crystal & symmetry & case & theory & remark & result \\
\hline
MnFeNiGa & F-43m & at 5 gigapascals & PBEsol+DMFT & - & theoretical band gap Eg 0.0 eV \\
MgSc2Se4 & R-3m & - & vdW-DF3-opt2 & - & lowest optical phonon frequency at Γ (imaginary shown as negative) 20.05 cm-1 \\
Cd2MgS2Te & P3m1 & - & PET-OMAD-S (machine-learned potential) & without LO-TO splitting & maximum zone-center phonon frequency (no LO-TO splitting) 297 cm-1 \\
Pb2CdSn2S5 & R-3m & - & DFT (PBEsol) & - & formation energy per atom -0.5 eV/atom \\
Ag2GeTe3 & Cmc21 & - & DFT (r2SCAN) & - & V/N 31 A^3/atom \\
In5GaAs3Bi3 & P3m1 & - & hybrid DFT (HSE06) & doubtful: it includes the strain energy of another functional's geometry & formation energy per atom -0.1 eV/atom \\
CsAgS & P63/mmc & - & PBEsol+D3(BJ) & - & theoretical band gap Eg 0.8 eV \\
Ag3AsSe4 & P-43m & - & SevenNet-0 (machine-learned potential) & - & formation energy per atom -0.1 eV/atom \\
Sr2BaPbTe4 & P2/m & - & evGW@r2SCAN & - & theoretical min. direct gap 3.144 eV \\
Y3ScO & Pm-3m & - & DFT (PBEsol) & without LO-TO splitting & maximum zone-center phonon frequency (no LO-TO splitting) 328 cm-1 \\
rubidium bisulfide & P21/m & (010) biaxial strain, ε = -1.5% & DFT (r2SCAN) & - & V/N 26 A^3/atom \\
LiHg2TlSe2S2 & C2 & - & DFT (r2SCAN) & without LO-TO splitting & maximum zone-center phonon frequency (no LO-TO splitting) 373 cm-1 \\